First-principles data

- monoclinic hafnium oxide in No. 14, Ag_{Hf}, total spin moment of 0 μB in the +1 charge state and 1 μB in the 0 charge state: HISS (remark: one charge is never the lowest (negative U); such values missed their lab check) structural relaxation energy of the q = 0 state from the atomic positions of the q = +1 state 1.56 eV
- alpha-quartz SiO2 in P3221, Al on Si's site, net spin 2 μB at charge +1 and 1 μB at charge 0: HISS (remark: from an extrapolated curve; such values missed their lab check) structural relaxation energy of the q = +1 state from the atomic positions of the q = 0 state 1.31 eV, Huang–Rhys S of the final charge state +1 after a vertical transition at the geometry of charge state 0 26
- silicon (Si), Cl_{Si}, total spin moment of 1 μB in the +2 charge state and 0 μB in the +1 charge state: DD-r²SCAN (remark: the spin is unsure; may be a broken-symmetry spin state; such values missed their lab check) structural relaxation energy of the q = +2 state from the atomic positions of the q = +1 state 0.08 eV, Huang–Rhys S of the final charge state +2 after a vertical transition at the geometry of charge state +1 4.6, effective harmonic phonon energy of the q = +2 potential energy curve in the +2/+1 configuration coordinate diagram 18 meV, structural relaxation energy of the q = +1 state from the atomic positions of the q = +2 state 0.07 eV, Huang–Rhys S of the final charge state +1 after a vertical transition at the geometry of charge state +2 4.1, effective harmonic phonon energy of the q = +1 potential energy curve in the +2/+1 configuration coordinate diagram 18 meV